{"formula": "rhombohedral perovskite lanthanum aluminum oxide", "case": "Zn interstitial defect (Zn_i)", "xc": "HSE", "remark": "this charge state isn't settled", "r_min(Zn–O), charge state q = -2 [Å]": 2.17}
{"formula": "ordered Hf0.5Zr0.5O2", "sg": "P-1, No. 2", "case": "Zn at the Hf position (Zn_Hf), ordered alloy", "xc": "r²SCAN", "remark": "this charge state isn't settled", "r_min(Zn–O), charge state q = +1 [Å]": 2.00, "zinc displacement from the lattice site in the +1 charge state [Å]": 0.53}
{"formula": "tungstic oxide (WO3)", "sg": "P21/c, No. 14", "case": "Zn at the W position (Zn_W)", "xc": "r²SCAN", "remark": "this charge state isn't settled", "r_min(Zn–O), charge state q = -4 [Å]": 1.98, "zinc displacement from the lattice site in the -4 charge state [Å]": 0.06}